First-principles data

Co_Ni at the Σ5(210)[001] STGB in NiAl (CsCl structure), 2.73 solute atoms per nm²
functional: r²SCAN + Landauer transport
remark: this method missed its lab check on pure metals' clean boundaries; the solute hardly binds there; the solute's site lies off the boundary plane; what a magnetic solute adds depends strongly on the functional; the functionals differ on the solute's moment; may not be converged
spin-up resistance-area product: 1.55 fΩ m²
RA of the spin-down channel alone: 2.65 fΩ m²

initially bare Pd(111), after adsorbing 1.3 F per nm², 0.79 nm² cell
functional: RPBE//r²SCAN+rVV10
remark: its electronic state is in doubt; r2SCAN+rVV10 missed its lab check on level shifts; r2SCAN+rVV10's magnetism here may be an artefact
electron work function: 5.32 eV
work function change relative to the unmodified surface: 0.30 eV

uncovered (001) face of WO$_{3}$ in the monoclinic phase, recoil ejection of WO from the surface, kick along the outward normal to the group WO as a whole, which has 5 W-O bonds to the surface and whose W lies 1.65 Å below the highest atom, 1.08 nm² cell at 0 K, one trajectory after a recoil of 13.67 eV, the departing fragment being the kicked atoms with any ligands that hung on them, less any that have broken away
functional: r²SCAN molecular dynamics
remark: may be off, as the trajectory didn't conserve energy well
E$_{kin}$,n of the outgoing fragment at 15.33 fs: 11.57 eV
E$_{kin}$,n of the outgoing fragment at 31.24 fs: 7.73 eV
E$_{kin}$,n of the outgoing fragment at 52.18 fs: 4.27 eV
E$_{kin}$,n of the outgoing fragment at 80.25 fs: 3.57 eV
E$_{kin}$,n of the outgoing fragment at 107.25 fs: 3.45 eV
E$_{kin}$,n of the outgoing fragment at 137.25 fs: 1.86 eV

unsupported (001) nanosheet comprising 6 cationic layers of orthorhombic Pca21-ZrO$_{2}$, polar axis c, with 3 H2O taken up on each face per 27 Å² cell, faces named by its polarization as cut
functional: HSE06 on r²SCAN+rVV10 geometries
remark: the same calculation in r2SCAN+rVV10 missed its lab check; the film left that phase as it relaxed, and what it became depends on the search; rough, as the bare film leaves this phase
mean H$_{2}$O uptake energy per molecule, relative to the adsorbate-free film (negative if downhill): -0.949 eV

Lu-substituted GaN in the layered hexagonal phase, kept flat, with Lu at 33.3% cation-site occupancy, clamped to the wurtzite phase's (0001) plane at +2% biaxial strain, one quasi-random Ga32Lu16N48 cell
functional: HSE06 on r²SCAN+rVV10 geometries
remark: not checked against measurements
energy referenced to the wurtzite film: 271.0 meV per formula unit

bare Co(0001) slab, N atom (bonded to C and N, and to Co of the surface) of intact adsorbed 1,2,4-triazole, coverage 1.19 per nm²
functional: r²SCAN on r²SCAN+rVV10 geometries
atoms-in-molecules (AIM) charge on N in the ground state: -0.78 e
Bader charge of N with the core hole (hole charge included): -0.84 e
increase in the adsorbate's Bader electron population with the core hole (an overestimate of the charge transfer): 0.74

reaction Ru(cymene)(chd)* → Ru(cyclo[CH2CHCHCHCHCH])(cymene)* + H* on Ru(10-15) precovered with 5.9 CO per nm², 1.69 nm² cell, chd: 1,3-cyclohexadiene, cymene: p-cymene
functional: harmonic transition-state theory on r²SCAN+rVV10//rev-vdW-DF2
remark: the same calculation in rev-vdW-DF2 missed its lab check on clean surfaces' barriers; the barrier may be too high, as the path starts above the reactants' lowest state; any barrier to entering the layer is left out; may be too fast, as any rise to the separated fragments isn't counted
log10 γ (reaction probability per gas-phase collision with the surface, no blocking by the layer, 300 °C): 0.0

cleavage of the Si–N bond by H$_{3}$PO$_{4}$ in water for the SiF$_{3}$-N(CH$_{3}$)SiH$_{3}$ cluster model of SiCN, 3 further explicit waters, etchant at 1 mol/L, associative path
functional: r²SCAN-D4/SMD//B3LYP-D4
remark: this method missed its lab check; no saddle was found, so a constrained structure stands in for it
TS4 free energy referenced to the infinitely separated reactants (Si–N bond rupture and H transfer, 25 °C): 4.3 kJ mol⁻¹

charge-compensated Y/Gd co-doped polar orthorhombic HfO$_{2}$ (Pca2_1) with Y on 6.25% and Gd on 6.25% of cation sites and vacancies on 3.12% of O sites, stress-free, one quasi-random Hf28Y2Gd2O62 cell, uniform polarization reversal with oxygen crossing the cation planes, through Pbcm
functional: r²SCAN+rVV10
anion switching displacement relative to the cations (mean): 0.753 angstrom
average dynamical charge per anion along the switching path: -2.02 e

the reaction Ru(acac)2(CO)2* → Ru(acac)(CO)2* + acac* on Al-terminated RuAl(100) precovered with 1.9 CH3CH(CH2)CH3 per nm², 1.61 nm² cell, acac: acetylacetonate
functional: harmonic transition-state theory on r²SCAN+rVV10//rev-vdW-DF2
remark: the same calculation in rev-vdW-DF2 missed its lab check on clean surfaces' barriers; may be too fast, as any rise to the separated fragments isn't counted
decadic logarithm of the forward rate coefficient in s⁻¹ at 200 °C: 11.5
decadic logarithm of the forward rate coefficient in s⁻¹ at 300 °C: 12.0
decadic logarithm of the forward rate coefficient in s⁻¹ at 400 °C: 12.4

low-cristobalite SiO$_{2}$(101) with 4.9 single silanol groups per square nanometre, reaction O-WCl4* + Si2H6 → O-WHCl3* + SiH2(SiH3)Cl (ligand swap with a co-reactant; following O-H* + WCl5 → O-WCl4* + HCl; the grafted W is bonded to one O and one OH of the surface), 1.63 nm² cell
functional: r²SCAN+rVV10
remark: the reference surface relaxed to a lower form
r(W-H), bond formed, in the product geometry: 1.68 angstrom

Ni3Si (space group Pm-3m), interstitial Ar, another low site, Ar takes a site of Si and pushes that atom out, Ar next to 10 Ni and 2 Si, host Si displaced off the lattice sites, 0.53 Å from the nearest ideal Si site
functional: RPBE on rescaled r²SCAN geometries
remark: not checked against measurements; the lowest interstitial has a host atom off its site, which may take a high barrier to reach; the small cell strains the interstitial, raising its energy
energy relative to r2SCAN's most stable site (Ar next to 11 Ni and 1 Si, one Si atom moved onto a site of Ni, host Ni displaced off the lattice sites), without zero-point energy: 0.00 eV

pre-reaction complex of the gas-phase protolysis WO(CH$_{3}$O)F$_{3}$ + CH$_{3}$OH → WO(CH$_{3}$O)$_{2}$F$_{2}$ + HF, singlet
functional: PW6B95-D3(BJ)//ωB97X-D3(BJ)
remark: not checked against measurements
ΔH_298 with respect to the isolated reactants: -76.0 kJ mol⁻¹

zirconium (space group P6$_{3}$/mmc), Ir interstitial
functional: r2SCAN
remark: not checked against measurements
Ir defect formation energy (reference: elemental bulk Ir): 0.09 eV

4H-silicon carbide, pair made of Mg incorporated on the Si sublattice and Sc incorporated on the Si sublattice, 4H polytype, charge 0, spin 3/2, on the hexagonal site of Si and the quasi-cubic site of Si, about Cs symmetry, nucleus: Si with 4 C at 1.82 to 1.88 Å, 3.95 Å from the atom with the most spin, mean of 2 alike
functional: HSE06
remark: the ground state is unsure
spin-up minus spin-down electron count in the atom's Voronoi cell: 0.005 electrons
atomic s spin population ρ$_{s}$ (PAW sphere): -0.003 electrons
p contribution to the site's PAW-sphere spin magnetisation: -0.003 electrons
d contribution to the site's PAW-sphere spin magnetisation: 0.009 electrons

amorphous In-Ga oxide (In:Ga = 1:5), Ga atom (bonded to 4 O; 3.86 Å from the defect) at interstitial H (charge -1; as H on metal; nearest metals Ga at 1.5 Å, In at 2.5 Å, Ga at 2.8 Å, Ga at 2.9 Å and Ga at 3.2 Å)
functional: r2SCAN
remark: such values missed their lab check; a learned potential made the glass; usually not the lowest form at this charge
⁷¹Ga quadrupole coupling C_Q (eQV_zz/h): -22.0 MHz
η$_{Q}$: 0.89